DFT results

With r2SCAN+rVV10, we obtain for Sn(100) on ZrSi(210) (FeB structure) a work of separation of 1.61 J/m2, an effective work of adhesion min(W_sep, 2γ_metal) of 1.19 J/m2, a Young's contact angle of 0 ° and an interfacial separation of 2.33 Å. With r2SCAN+rVV10, we obtain for P212121 GeF2(011) on P-4m2 InGaSb2(100) [zincblende (110)] a work of separation of 0.24 J/m2, a closest atomic contact across the interface of 2.38 Å and an interface dipole (ID) of 0.09 eV. Calculations on rhombohedral MoS2(0001) on LaCuO2(01-12) with r2SCAN+rVV10 with HSE06 band edges yield a valence band lineup (film measured from the substrate) of 0.05 eV and a conduction band lineup (film measured from the substrate) of -2.36 eV. Calculations on AlN(0001) covered by HfZn2 with DFT-r2SCAN yield a specific interface energy γi of 0.77 J/m2. Calculations on V3Si on Si(001), with segregated S with r2SCAN with HSE06 band edges (remark: this method failed its lab check) yield a Schottky barrier Φn of 0.44 eV and a Schottky barrier Φp of 0.68 eV. With a dielectric-dependent hybrid + spin-orbit coupling, we obtain for the KTaO3/YScO3 heterojunction, pseudomorphic on SrTiO3(001) a valence band lineup (first layer measured from the second layer) of -0.120 eV, a calculated Eg(first layer) of 3.854 eV and a calculated Eg(second layer) of 6.835 eV. Calculations on the Ta(110)/Ca-terminated CaZrO3(010) (orthorhombic perovskite structure) interface with r2SCAN+rVV10 with HSE06 band edges yield a Schottky barrier Φn of 0.94 eV. Calculations on Ta2C(0001) covered by NiSb2(010) with r2SCAN+rVV10 yield a work of separation of 2.85 J/m2, a closest atomic contact across the interface of 2.61 Å and a contact potential difference of -0.37 eV. Calculations on NiSi on GaN(10-10) with r2SCAN with HSE06 band edges (remark: this method failed its lab check) yield a Schottky barrier Φn of 0.15 eV and a Schottky barrier Φp of 3.00 eV. Calculations on Fd-3m C(110) on F-43m BN(110) with r2SCAN+rVV10 yield a work of separation of 7.44 J/m2, a minimum atom–atom separation across the interface of 1.53 Å and an interfacial dipole step Δ_dip of 0.83 eV. Calculations on the BaHfxSn1−xO3 (x = 0.25)/LaLuO3 heterojunction, pseudomorphic on LaLuO3(001) with a dielectric-dependent hybrid + spin-orbit coupling (remark: this method failed a lab check: barrier for electrons) yield a conduction band lineup (second layer measured from the first layer) of 3.052 eV. With r2SCAN+rVV10 with HSE06 band edges, we obtain for ZnGeP2(101) on ZnGeAs2(101), coincidence cell 2 (remark: not checked against measurements) a valence band lineup (film measured from the substrate) of -0.54 eV and a conduction band lineup (film measured from the substrate) of 0.30 eV. With a dielectric-dependent hybrid + spin-orbit coupling, we obtain for the β-(InxGa1−x)2O3 (x = 0.125)/β-Al0.25In0.25Ga1.5O3 heterojunction, pseudomorphic on β-Ga2O3(−201) a conduction band lineup (second layer measured from the first layer) of 0.155 eV, a calculated Eg(first layer) of 4.871 eV and a calculated Eg(second layer) of 5.051 eV. With r2SCAN+rVV10, we obtain for rhombohedral InSe(0001) covered by InN(0001)A a work of separation of 0.67 J/m2 and a closest atomic contact across the interface of 1.93 Å. With DFT-r2SCAN, we obtain for SiGe(110) covered by Ni3B a specific interface energy γi of 0.47 J/m2. Calculations on Pnma CaZrO3(100) on monolayer MoS2 with r2SCAN+rVV10 (remark: this method missed its lab check) yield a zero-frequency relative permittivity of the film's bulk crystal in the out-of-plane direction of 28.4 and an optical dielectric constant of the film's bulk crystal along the film normal of 4.32. With r2SCAN with HSE06 band edges, we obtain for α-Ga2O3(0001) covered by Mg3La (remark: this method failed its lab check) a Schottky barrier Φn of -0.25 eV and a Schottky barrier Φp of 4.87 eV. With r2SCAN+rVV10 with HSE06 band edges, we obtain for the Pd(111)/CaSnO3(001) (orthorhombic perovskite structure) interface a Schottky barrier Φn of 1.22 eV. Calculations on Rh(111) covered by AlF3(10-14) with r2SCAN+rVV10 (remark: an idealized interface; this method failed its lab check) yield a relaxed-ion interfacial 1/C of -7.3 m²/F and an added EOT (electronic + ionic response) of -2.5 Å. Calculations on β-Ga2O3(100) covered by PdGa5 with r2SCAN with HSE06 band edges (remark: this method failed its lab check) yield a Schottky barrier Φn of 0.26 eV and a Schottky barrier Φp of 3.93 eV. Calculations on the β-AlGaO3/β-AlInxGa1−xO3 (x = 0.25) heterojunction, pseudomorphic on β-AlIn0.25Ga0.75O3(001) with a dielectric-dependent hybrid + spin-orbit coupling yield a conduction band lineup (second layer measured from the first layer) of -0.399 eV, a calculated Eg(first layer) of 6.111 eV and a calculated Eg(second layer) of 5.753 eV. With DFT-r2SCAN, we obtain for GaAs(001) covered by Au3Zn a specific interface energy γi of 0.65 J/m2. Calculations on Cm ScAl3N4(010) [wurtzite (11-20)] on R-3 ZnSnF6(01-12) with r2SCAN+rVV10 with HSE06 band edges yield a valence band lineup (film measured from the substrate) of 2.59 eV and a conduction band lineup (film measured from the substrate) of 1.30 eV. With r2SCAN+rVV10, we obtain for the Pd(111)/Pt2Si(112) (ThH2 structure) interface a work of separation of 3.37 J/m2, an effective work of adhesion min(W_sep, 2γ_metal) of 3.37 J/m2 and an interfacial separation of 1.99 Å.